First-principles data

CuYCs₂Br₆ [Fm3̄m, #225] was studied in r2SCAN, where its D_calc equals 4.51 g/cm^3, its energy relative to the most stable decomposition products equals 32 meV/atom and its cohesive energy of the solid equals 3.51 eV/atom.

Li2CuAlSi2 [P-4m2] was studied in r2SCAN, where its D_calc equals 2.78 g/cm^3, its energy relative to the most stable decomposition products equals 175 meV/atom, its cohesive energy of the solid equals 3.39 eV/atom and its DOS at the Fermi level equals 0.31 per eV per atom.

Mg₄SbBr₅ [C2/m, #12] was studied in r2SCAN+rVV10, where its D_calc equals 3.84 g/cm^3, its energy relative to the most stable decomposition products equals 94 meV/atom and its cohesive energy of the solid equals 3.06 eV/atom.

Within r2SCAN, NiLi₄NCl₂ [Immm, #71] is found to have a D_calc of 2.30 g/cm^3, an energy relative to the most stable decomposition products of 18 meV/atom, a cohesive energy of the solid of 3.51 eV/atom and a DOS at the Fermi level of 0.14 per eV per atom.